Computed values

When Lu2 O12 Sc4 Ta1 (space group P1, #1) is calculated with HSE (remark: doubtful: the average over energy may be far from the value at the Fermi level itself, and can even change the other way), the D(E) averaged from about 0.4 eV below to about 0.4 eV above EF is 0.263 states/eV per atom.
When S8 Sn1 Ti3 (space group C2/m, #12) is calculated with rVV10, the D(E) averaged from about 0.4 eV below to about 0.4 eV above EF is 0.212 states/eV per atom.